Calculated properties

In<sub>4</sub>P<sub>3</sub>Sb in P-43m was studied in GFN1-xTB (tight binding), where its empirical Vickers hardness estimate equals 1.892 GPa, its polycrystalline longitudinal sound velocity equals 3.994 km s⁻¹, its speed of sound (shear waves, polycrystal) equals 1.590 km s⁻¹ and its Debye temperature derived from elastic moduli equals 176.2 K.

B<sub>6</sub>AsN<sub>5</sub> in P31m was studied in PBEsol, where its empirical Vickers hardness estimate equals 42.61 GPa, its polycrystalline longitudinal sound velocity equals 12.82 km s⁻¹, its speed of sound (shear waves, polycrystal) equals 8.248 km s⁻¹ and its Debye temperature derived from elastic moduli equals 1410 K.

In4AsN3 in P-43m was studied in r2SCAN+rVV10, where its empirical Vickers hardness estimate equals 5.951 GPa, its polycrystalline longitudinal sound velocity equals 4.972 km s⁻¹, its speed of sound (shear waves, polycrystal) equals 2.451 km s⁻¹ and its Debye temperature derived from elastic moduli equals 311.3 K.

Within PBE, Al<sub>6</sub>AsP<sub>2</sub>Sb<sub>3</sub> in Cm is found to have an empirical Vickers hardness estimate of 5.260 GPa, a polycrystalline longitudinal sound velocity of 5.447 km s⁻¹, a speed of sound (shear waves, polycrystal) of 3.122 km s⁻¹ and a Debye temperature derived from elastic moduli of 349.9 K.